LAK on r2SCAN geometries predicts that an O atom (neighbours Zn at 1.92 Å (which has 4 O), In at 2.06 Å (5 O), In at 2.18 Å (6 O); 2.48 Å from the defect) at interstitial H (charge 0; as H on metal; nearest metals Zn at 1.7 Å, Zn at 1.8 Å, In at 2.4 Å, Zn at 2.5 Å and In at 3.2 Å) in amorphous InGaZnO4 (remark: a learned potential made the glass; this form is never the stable one in HSE06) has an integrated s spin density within the atom's PAW sphere of 0.003 electrons and a p-electron spin moment of the atom within its PAW sphere of 0.100 electrons.